{"compound": "4H-SiC", "space_group": "P63mc", "system": "interstitial Au, 4H polytype, charge +1, no free-carrier scattering, 1e20 defects/cm³, averaged over directions", "method": "r2SCAN + T-matrix and Boltzmann transport", "remark": "this method missed its lab check on dopants that give free carriers; the defect's scattering is probably a little low; rough, as a distortion around the defect is nearly unstable; its structure depends on the supercell's size", "reduction in lattice thermal conductivity at 300 K [%]": 77, "1/κ_defective − 1/κ_pristine at 300 K [m K/kW]": 7.8}
{"compound": "zinc-blende InAs", "space_group": "F-43m", "system": "La on In's site, neutral, 1e20 defects/cm³", "method": "PBEsol (partly with r2SCAN force constants) + T-matrix and Boltzmann transport", "remark": "the same calculation in r2SCAN missed its lab check; from a small supercell, whose images affect the defect strongly; the host's gap nearly or wholly closes in this functional", "reduction in lattice thermal conductivity at 300 K [%]": 59, "1/κ_defective − 1/κ_pristine at 300 K [m K/kW]": 69}